Simulation summary

With HSE06, we obtain for Ba2AgScO4 [P4/mmm] a calculated minimum direct band gap of 3.31 eV and a calculated E_g (with SOC) of 3.12 eV.
With r²SCAN+rVV10, we obtain for K₂NaScBr₆ [P2₁/c] an absolute value of the nuclear quadrupole coupling constant of sodium of 0.388 MHz, a highest zero-field quadrupole resonance frequency of the Na nuclei of 0.214 MHz, a zz component of the Sc electric-field-gradient tensor in its principal axis system of 0.37 ×10²¹ V/m², an asymmetry parameter of the electric field gradient at Sc of 0.67, an absolute value of the nuclear quadrupole coupling constant of scandium of 1.96 MHz and a highest zero-field quadrupole resonance frequency of the Sc nuclei of 0.400 MHz.
With r²SCAN+rVV10, we obtain for Rb₂GeOSeS [C2/m] an electron occupation of the 4p subshell per rubidium atom of 6.0, an occupied Rb 4p band center relative to the valence band maximum of -9.97 eV, an electron occupation of the 4s subshell per germanium atom of 0.9, an occupied Ge 4s band center relative to the valence band maximum of -8.52 eV, an electron occupation of the 4p subshell per germanium atom of 1.6 and an occupied Ge 4p band center relative to the valence band maximum of -4.62 eV.
With r²SCAN+U, we obtain for AgMn(PO4)2 [P-1] a volume per atom of 12.6 Å³ per atom.
With r²SCAN, we obtain for Ba2GaAl2 [C2/m] (remark: metallic, and in good metals electrons carry most of the heat) a B/G ratio of 1.45, a longitudinal sound velocity v_L of 3.81 km/s, a shear wave velocity of 2.28 km/s, a mean sound velocity v_m of 2.53 km/s, a Debye characteristic temperature of 235 K and a minimum lattice thermal conductivity of 0.46 W/m·K.
With r²SCAN, we obtain for BaAu₅Ga₃ [Cmcm] a real relative permittivity (n² − k²) at 633 nm of -11 and an optical dielectric constant (imaginary part, 633 nm) of 17.
Calculations on La4IrAu [P21/m] with r²SCAN yield a density of states at the Fermi level of 1.10 per eV per atom.
With r²SCAN+U, we obtain for NaAc2MnO6 [P21/c] a Fermi-level DOS including spin-orbit effects of 0.65 per eV per atom.
With r²SCAN+rVV10, we obtain for CaHI (calcium hydride iodide) [P4/nmm] a conduction-band density-of-states effective mass of 0.84 m0, an electron effective density of states (Nc) at 300 K of 1.9e+19 cm^-3, an energy distance from the lowest conduction band to the next of 0.00 eV, an effective hole mass of 0.74 m0, a valence band DOS mass of 1.1 m0 and an effective density of states in the valence band at 300 K of 2.9e+19 cm^-3.
Calculations on ThMo₂Si₂C [P4/mmm] with r²SCAN yield a free-carrier plasma frequency of 3.86 eV, a v_F,rms of 4.74 ×10⁵ m/s, a resistivity–mean free path product (ρλ) of 16.2 ×10⁻¹⁶ Ω m², an ω_p,min of 3.71 eV, a largest intraband plasma frequency of 3.93 eV and a best-axis ρλ of 16.0 ×10⁻¹⁶ Ω m².
Calculations on RbLiB₂Cl₈ [R3̄] with r²SCAN yield a m_e* of 1.80 m0.
Calculations on Ca₂HgCl₆ [C2/m] with HSE06 yield a calculated minimum direct band gap of 4.03 eV, a calculated E_g (with SOC) of 3.75 eV and a calculated minimum direct band gap with spin-orbit coupling of 4.00 eV.
Calculations on In7Ga2 [P-31m] with r²SCAN yield a zz component of the Ga electric-field-gradient tensor in its principal axis system of 7.35 ×10²¹ V/m², an asymmetry parameter of the electric field gradient at Ga of 0.00, an absolute value of the nuclear quadrupole coupling constant of gallium of 30.4 MHz and a highest zero-field quadrupole resonance frequency of the Ga nuclei of 15.2 MHz.
Calculations on C₉H₁₁Cl₂NO₂ [C2/m] with r²SCAN+rVV10 yield a B/G ratio of 1.95, a longitudinal sound velocity v_L of 3.46 km/s, a shear wave velocity of 1.91 km/s, a mean sound velocity v_m of 2.13 km/s, a Debye characteristic temperature of 301 K and a minimum lattice thermal conductivity of 0.92 W/m·K.
With r²SCAN+rVV10, we obtain for CsCl₃ [Pnma] an average QTAIM charge of Cs of 0.88 e and an average QTAIM charge of Cl of -0.29 e.
Calculations on Sr(SeH)Br [C2/m] with r²SCAN+rVV10 yield a distance between the nearest hydrogen and selenium atoms of 1.46 Å and a distance between the nearest strontium and bromine atoms of 3.05 Å.